{"compound": "Pt(MeCp)Me3 adsorbed on amorphous Al2O3 with 7.2 OH per nm²", "system": "0.90 intact molecules per nm²", "method": "RPBE-D3//r2SCAN+rVV10", "remark": "not checked against measurements; one small patch, and a learned potential made the glass; the surface is metastable, as it has a lower form", "E_ad (negative values indicate attraction to the surface) [eV]": -0.99}
{"compound": "TaCl5 on hydroxylated m-HfO2 (-111) with 2.3 on-top OH, 2.3 bridging OH and 2.3 co-adsorbed H2O molecules per nm²", "system": "0.76 intact molecules per nm²", "method": "rev-vdW-DF2//r2SCAN+rVV10", "remark": "not checked against measurements; a bond of the surface opens", "E_ad (negative values indicate attraction to the surface) [eV]": -2.18}